Simulation summary

Formula; Case; Theory; Remark; Shortest bond length Si-Co [Å]; Longest bond length Si-Co [Å]; Bond length Si-Si [Å]; Bond length Si-N (to the adsorbate) [Å]
adsorbate-free (111) surface of CoSi₂ with Si/Co/Si as its top three atomic layers; "surface Si atom (bonded to 3 Co and Si, and to N of the adsorbate; 0.1 Å above the adsorbate-free surface's top heavy atom) beside reacted SiH2(NHtBu)2 (split into C8H21N2Si (on Co and Si) and H (on Co and Si)), adsorption density 0.91 nm⁻²"; r2SCAN+rVV10; other products may be lower; 2.27; 2.31; 2.61; 1.96